At the HSE06 level, the (100) facet of CoNiCu (space group P4/nmm) (film thickness 4.9 Å) shows a computed band gap of 0.0 eV.

According to PET-MAD-S 1.6 (machine-learned potential), a barium atom occupying a strontium lattice site (Ba_Sr) (site 1 of 2) in LiSr3Ru2O9 (space group P-3) (on 1 of 9 sublattice sites) (remark: doubtful: the cell's symmetry or starting geometry may have kept it from a lower structure) has a substitution energy of 0.1 eV.

According to HSEsol, an aluminum atom occupying a tin lattice site (Al_Sn) (next to 6 Nb and 6 Sn) in Nb3TiC2Sn2 (space group P3m1) (on 1 of 8 sublattice sites) has a density of states within about 0.4 eV of the Fermi level of 0.397 states/eV per atom.

According to rev-vdW-DF2, a neutral zirconium vacancy defect (Vac_Zr) (7-fold site) in Zr5Pb3Sb (space group P63/mcm) (periodic cell with 36 atoms) has a density of states within about 0.4 eV of the Fermi level of 0.619 states/eV per atom.

According to HSE06, Bi substituting for Ni in NiRh2S4 (space group I41/amd) (1 in 4) has a substitution energy of 1.1 eV.

According to rMS-RPBEl, the (010) surface of MgLa2Co2 (space group Immm) (11.4 Å film) has a density of states within about 0.2 eV of the Fermi level of 0.827 states/eV per atom.

At the HSE06 level, neutral antimony on the indium site (Sb_In) (next to 3 As and 1 Sb) in In2Al6AsSb7 (space group P3m1) (periodic cell with 48 atoms) shows a computed widest gap near the Fermi level of 0.874 eV and a computed gap between filled and empty levels of 0.874 eV.

At the r²SCAN+rVV10 level, ScZrCoGe2 (space group C2/m) shows a density of states within about 0.4 eV of the Fermi level of 0.556 states/eV per atom.

At the HISS level, the (100) facet of YAu2Ga2 (space group P4/nmm) (film thickness 4.3 Å) (remark: doubtful: it includes the strain energy of another functional's geometry) shows a surface energy of 1.1 J/m2.

At the HSE06 level, the (110) facet of CuGaOS (space group P21/c) (film thickness 8.9 Å) shows a surface energy of 0.3 J/m2.

According to optB88-vdW, the (001) facet of Tl2ReCl2Br4 (space group C2/m) (film thickness 11.8 Å) (remark: not the ground state) has an electron affinity of 5.0 eV.

At the SevenNet-l3i5 (machine-learned potential) level, La4B2O4N (space group Cm) shows a formation energy of -2.3 eV/atom.

According to HSE06, the (101) surface of Ir3Si (space group I4/mcm) (4.4 Å film) (remark: doubtful: it includes the strain energy of another functional's geometry) has a surface energy of 2.6 J/m2.

At the r2SCAN level, the (100) facet of Mg2Pd (space group I4/mcm) (film thickness 12.6 Å) shows a mean distance to the nearest neighbour of 2.679 Å, a distance between the film's outermost nuclei of 11.33 Å and a shortest distance between two atoms of 2.647 Å.

At the PBEsol+DMFT level, a neutral Nb vacancy (site 2 of 3) in CaNb3O8 (space group Cm) (36-atom cell) shows a largest lasting moment of a d shell in the paramagnet of 0.059 μB and a largest instantaneous moment of a d shell of 1.386 μB.

At the r²SCAN+rVV10 level, Si substituting for P in monazite-type BiPO4 (space group P21/c) (1 in 4) shows a net spin moment of the cell of 0.955 μB and a largest spin moment on one atom of 0.181 μB.

According to r²SCAN-L, a 2D form of Cu2CrS4 (space group I-42m) (N = 3 layers) has an ionization potential of 5.5 eV.

At the LDA level, the (110) facet of CrFeSi (space group F-43m) (film thickness 5.6 Å) (remark: doubtful) shows a magnetic moment of 0.5 μB/atom.

According to SOGGA, Ga substituting for Si in IrNiSi (space group F-43m) (1 in 8) has a substitution energy of 1.8 eV.

According to LDA (VWN), a (110) thin film of PtHg (≈8 Å thick, Hg → Cd substitution at the outermost Hg sites) has a density of states within about 0.2 eV of the Fermi level of 0.358 states/eV per atom.

According to r2SCAN, Ga2AlN2P (space group P3m1) has a density of states within about 0.4 eV of the Fermi level of 0.061 states/eV per atom.

At the HSEsol level, a silver atom occupying a magnesium lattice site (Ag_Mg) in MgY4AuZn2 (space group R-3m) (on 1 of 4 sublattice sites) shows a density of states within about 0.4 eV of the Fermi level of 0.568 states/eV per atom.

According to PBEsol, Fe2Ru4MgGa (space group P4/mmm) has a computed band gap of 0.0 eV.

At the r2SCAN level, the (010) facet of YWN3 (space group C2/m) (film thickness 5.3 Å) shows an ionization potential of 5.1 eV.